Simulation summary

formula; symmetry; functional; K_0 [GPa]
Nb2MnAl5 intermetallic; P4/nmm, No. 129; DFT (r2SCAN); 127
protactinium aluminum carbide (Pa2AlC2); I4/mmm, No. 139; DFT (r2SCAN); 160
TiIrZn intermetallic; P-3m1, No. 164; DFT (r2SCAN); 193
Mg4NiMn3O8; C2/m; r²SCAN+U; 169